DFT results

Task: estimate the HSE06 result for As1 Nb1 O5 (space group No. 85).
Answer: calculated bandgap energy 4.84 eV